strontium ruthenium nickel silicide SrRuNiSi<sub>2</sub> in I-4m2, (100)-oriented surface, 8.0 Å film | DFT (PBEsol) | work function: 3.92 eV
intermetallic Sr<sub>3</sub>Au<sub>2</sub>Ga<sub>4</sub> in C2/m, (110)-oriented surface, 8.3 Å film | r2SCAN+SOC | work function: 2.89 eV
intermetallic Ag<sub>5</sub>Al<sub>2</sub> in I4/mmm, (110)-oriented surface, 10.8 Å film | DFT (PBEsol) | work function: 4.51 eV
intermetallic Ba<sub>3</sub>Sr<sub>2</sub>In<sub>4</sub> in P-3m1, (10-11)-oriented surface, 18.4 Å film | DFT (PBEsol) | work function: 2.42 eV